Calculated properties

With r2SCAN on r2SCAN+rVV10 geometries, we obtain for one Ne atom in amorphous HfO2 (remark: not checked against measurements; a learned potential made the glass; in some cells a structure isn't fully relaxed) a dissolution energy at the most favourable site (referenced to the free gas, negative for binding, 5-cell median) of 0.52 eV.
Calculations on one Ne atom in a-SiO2 with OH:Si = 1:6 (Si36O75H6 cell) with rev-vdW-DF2 on r2SCAN+rVV10 geometries (remark: not checked against measurements; the glass is a bond-switching model) yield a dissolution energy at the most favourable site (referenced to the free gas, negative for binding, 5-cell median) of -0.11 eV.
With rev-vdW-DF2 on r2SCAN+rVV10 geometries, we obtain for one H2 molecule in borosilicate glass (Si30B8O72 model, Si:B = 15:4) (remark: not checked against measurements; the glass is a bond-switching model) a dissolution energy at the most favourable site (referenced to the free gas, negative for binding, 5-cell median) of -0.14 eV.
Calculations on one Ar atom in amorphous SiO2 (densified) with rev-vdW-DF2 on r2SCAN+rVV10 geometries (remark: not checked against measurements; the glass is a bond-switching model) yield a dissolution energy at the most favourable site (referenced to the free gas, negative for binding, 5-cell median) of 0.12 eV.